First-principles data

Task: estimate the optB88-vdW//rev-vdW-DF2 result for the reaction CH2CN* → CHCN* + H* on Ni/Si-terminated NiSi(010) (axes b < a < c) (remark: the same calculation in rev-vdW-DF2 missed its lab check).
Answer: activation energy (Ea) relative to the adsorbed reactant state 1.23 eV

Q: What does r²SCAN+rVV10 give for the band of the O-H stretch of weakly hydrogen-bonded OH bonded to Al (4 modes per cell) at the reacting site before the step O-H* + MoO2Cl2 → O-MoO2Cl* + HCl on AlN(10-10) with 1 ML OH atop surface Al and 1 ML H atop surface N (one per site) (0.9 nm² cell)?
A: The lowest harmonic frequency in the band is 3751 cm-1 and the upper end of the band's harmonic frequency range is 3760 cm-1.